Simulation summary

rhombohedral Cl1 F2 K1 (space group R-3m, No. 166) was studied in PBEsol, where its calculated band gap equals 3.19 eV.
Within mTASK, a (11-20)-oriented rhombohedral ordered AlP0.6As0.2Sb0.2 surface (space group R3m, No. 160) (4.0 Å film) is found to have a calculated band gap of 3.04 eV.